Calculated properties

Within GFN1-xTB (tight binding), GeSi3 in P21/m (at 3 GPa) (remark: doubtful: the gap is so narrow that the bands may be crossed or inverted) is found to have a computed band gap of 0.04 eV.
WSi3O8 in No. 5 (-1% uniaxial strain along [001]) was studied in DFT-PBEsol, where its computed band gap equals 1.22 eV.
A nanosheet of KI (potassium iodide) was studied in HSEsol, where its computed band gap equals 5.08 eV.
Within HSE06@PBE, InGaAl2Se6 in No. 146 (+2% uniaxial strain along [11-20]) (remark: doubtful: the step to a band edge, which was taken from another method's bands, may not hold here) is found to have a computed band gap of 0.87 eV.
Within DFT-r2SCAN, TiNb3CN3 in P4/mmm (+2% biaxial strain in the (001) plane) is found to have a computed band gap of 0.00 eV.
quartz-type BPO4 in P3121 (+3% biaxial strain in the (0001) plane) was studied in DFT-r2SCAN, where its computed band gap equals 7.63 eV.
Within B3PW91, InAlAsSb in No. 6 (+1.5% uniaxial strain along [100]) (remark: doubtful: the run may have ended in a false, metastable or unconverged electronic or spin state) is found to have a computed band gap of 0.30 eV.
WMoSeTe3 in No. 156 (-0.75% biaxial strain in the (0001) plane) was studied in GW (G0W0 from LDA) (remark: doubtful), where its computed band gap equals 0.97 eV.
Li5HfP3 in No. 15 (-2.4% biaxial strain in the (001) plane, other dimensions held) was studied in DFT-PBE, where its computed band gap equals 1.00 eV.
NaMgBO3 in No. 15 was studied in DFT-PBEsol, where its computed band gap equals 3.69 eV.
AlInGa2As4 in No. 115 (-2.25% uniaxial strain along [110]) was studied in HSE06@PBE, where its computed band gap equals 1.04 eV.
Within DFT-PBEsol, FePd in R-3m (spins alternating (10-11) planes) is found to have a computed band gap of 0.00 eV.